hexagonal YAgAs (P63/mmc, no. 194) / r²SCAN+rVV10 / density of states within about 0.2 eV of the Fermi level 0.549 states/eV per atom
Ag3Al5 (Cmm2) / LDA / density of states within about 0.2 eV of the Fermi level 0.365 states/eV per atom
trigonal TiTa2Si2C5 (P3m1, no. 156) / PBEsol / density of states within about 0.2 eV of the Fermi level 0.347 states/eV per atom / shear modulus (Hill average) 84.80 GPa / Young's modulus (Hill average) 223.7 GPa / elastic constant C11 357.1 GPa / elastic constant C12 120.5 GPa / elastic constant C13 127.6 GPa
TaSiP (P4/nmm) / HSE03 / density of states within about 0.2 eV of the Fermi level 0.185 states/eV per atom / shear modulus (Hill average) 130.7 GPa / Young's modulus (Hill average) 319.4 GPa / elastic constant C11 345.5 GPa / elastic constant C12 109.1 GPa / elastic constant C13 90.76 GPa
B4PNSb2 (R3m) / HSE06 / density of states within about 0.2 eV of the Fermi level 0.057 states/eV per atom
trigonal diiron silicide (P-3m1, no. 164), +1% biaxial strain in the (0001) plane / TM / density of states within about 0.2 eV of the Fermi level 0.446 states/eV per atom / spin polarisation near the Fermi level 82.44 % / largest spin moment on one atom 2.588 μB / energy relative to the unstrained cell 3.614 meV/atom / mean in-plane stress, positive in tension 5.622 GPa
Mn6InGaC2 (Fm-3m), +2% uniaxial strain along [001], other dimensions held / AM05 / density of states within about 0.2 eV of the Fermi level 0.975 states/eV per atom / spin polarisation near the Fermi level -12.65 % / largest spin moment on one atom 2.898 μB
BaSrCuAs2 (Cmc21) / HSE12s+SOC (remark: doubtful: this method may have relaxed the cell to another structure than the given one) / density of states within about 0.2 eV of the Fermi level 0.547 states/eV per atom
Co4Ga3Ge (P4/mmm), +0.5% uniaxial strain along [110] / r²SCAN / density of states within about 0.2 eV of the Fermi level 0.389 states/eV per atom / spin polarisation near the Fermi level 27.03 % / largest spin moment on one atom 0.778 μB / energy relative to the unstrained cell 0.193 meV/atom / uniaxial stress, positive in tension 1.020 GPa
Rh2CuSn (Fm-3m), on the lattice of Rh2CuGe / HSEsol+SOC / density of states within about 0.2 eV of the Fermi level 0.252 states/eV per atom / mean Fermi velocity 7.732 10⁵ m/s
tetragonal V2Mn (I4/mmm, no. 139) / HSE06 / density of states within about 0.2 eV of the Fermi level 0.362 states/eV per atom / mean Fermi velocity 5.872 10⁵ m/s
rhombohedral Ti2WAl3 (R-3m, no. 166) / LDA / density of states within about 0.2 eV of the Fermi level 0.774 states/eV per atom